Calculated properties

Q: What does DFT (r2SCAN) give for HfZn2Sn [P4/mmm, no. 123]?
A: The reflectance at 450 nm is 56 %, the reflectance at 550 nm is 57 %, the reflectance at 633 nm is 52 % and the reflectance at 650 nm is 52 %.

Q: What does DFT (r2SCAN) give for Y4NiPt3 [Pmm2]?
A: The reflectance at 450 nm is 52 %, the reflectance at 550 nm is 46 %, the reflectance at 633 nm is 49 % and the reflectance at 650 nm is 51 %.

Task: estimate the DFT (r2SCAN) result for AuHfN [I4/mmm, no. 139].
Answer: reflectance at 450 nm 34 %, reflectance at 550 nm 42 %, reflectance at 633 nm 51 % and reflectance at 650 nm 52 %

Task: estimate the r²SCAN+rVV10 result for BaIn3Bi4 [C2/m].
Answer: reflectance at 450 nm 64 %, reflectance at 550 nm 65 %, reflectance at 633 nm 67 % and reflectance at 650 nm 67 %

Q: What does r²SCAN+rVV10 give for Ag2TeSe2 [C2/m, no. 12]?
A: The reflectance at 450 nm is 49 %, the reflectance at 550 nm is 46 %, the reflectance at 633 nm is 43 % and the reflectance at 650 nm is 43 %.

Q: What does DFT (r2SCAN) give for LaMg4Pd2 [Cmmm]?
A: The reflectance at 450 nm is 52 %, the reflectance at 550 nm is 69 %, the reflectance at 633 nm is 74 % and the reflectance at 650 nm is 75 %.

Task: estimate the DFT (r2SCAN) result for MgRh5Al6 [Immm, no. 71].
Answer: reflectance at 450 nm 34 %, reflectance at 550 nm 42 %, reflectance at 633 nm 52 % and reflectance at 650 nm 54 %

Q: What does DFT (r2SCAN) give for Ca2Au7Sn [P-4m2]?
A: The reflectance at 450 nm is 43 %, the reflectance at 550 nm is 58 %, the reflectance at 633 nm is 66 % and the reflectance at 650 nm is 66 %.

Q: What does DFT (r2SCAN) give for PrCuSn2 [Cmcm, no. 63]?
A: The reflectance at 450 nm is 54 %, the reflectance at 550 nm is 57 %, the reflectance at 633 nm is 60 % and the reflectance at 650 nm is 60 %.

Task: estimate the DFT (r2SCAN) result for Ti2FeCo3 [R-3m, no. 166].
Answer: reflectance at 450 nm 56 %, reflectance at 550 nm 56 %, reflectance at 633 nm 62 % and reflectance at 650 nm 62 %

Q: What does DFT (r2SCAN) give for NiPdCu6 [P4/mmm, no. 123]?
A: The reflectance at 450 nm is 59 %, the reflectance at 550 nm is 62 %, the reflectance at 633 nm is 65 % and the reflectance at 650 nm is 66 %.

Q: What does DFT (r2SCAN) give for Pd5CuZn2 [Pbam]?
A: The reflectance at 450 nm is 55 %, the reflectance at 550 nm is 57 %, the reflectance at 633 nm is 60 % and the reflectance at 650 nm is 61 %.

Task: estimate the DFT (r2SCAN) result for Mg2Sb [I4/mmm, no. 139].
Answer: reflectance at 450 nm 51 %, reflectance at 550 nm 46 %, reflectance at 633 nm 54 % and reflectance at 650 nm 55 %

Q: What does DFT (r2SCAN) give for Ta3VB8 [P6/mmm, no. 191]?
A: The reflectance at 450 nm is 60 %, the reflectance at 550 nm is 68 %, the reflectance at 633 nm is 72 % and the reflectance at 650 nm is 73 %.

Q: What does DFT (r2SCAN) give for Pt3Ga [P4/mbm, no. 127]?
A: The reflectance at 450 nm is 63 %, the reflectance at 550 nm is 58 %, the reflectance at 633 nm is 59 % and the reflectance at 650 nm is 59 %.

Q: What does DFT (r2SCAN) give for BaAg2GaS4 [I222, no. 23]?
A: The reflectance at 450 nm is 18 %, the reflectance at 550 nm is 13 %, the reflectance at 633 nm is 15 % and the reflectance at 650 nm is 15 %.